First-principles data

crystal & symmetry & case & functional & remark & result \\
\hline
Al$_2$O$_3$S$_3$Si$_2$ & P1 & - & SevenNet-l3i5 (machine-learned potential) & - & mean atomic volume 15 Å3/atom \\
BaSr3O4 & Pm-3m & As substituting for O (next to 6 Sr), 1 in 16 & DFT (r2SCAN) & - & a-axis lattice constant 5.356 Å; average distance from the dopant site to its 6 nearest neighbors 2.906 Å; volume change per atom 4.858 % \\
Rb2TcF6 & P-3m1 & neutral Rb vacancy, 27-atom cell & DFT (r2SCAN) & - & mean outward displacement of first-shell atoms from the defect site 0.057 Å; maximum change in position of a host atom 0.131 Å \\
AgGdMg & P-62m & - & DFT (r2SCAN) & not the ground state; doubtful: it relaxed to a cell whose proportions differ from the given one's by over 8% & magnetic moment per atom 2.7 Bohr magnetons per atom \\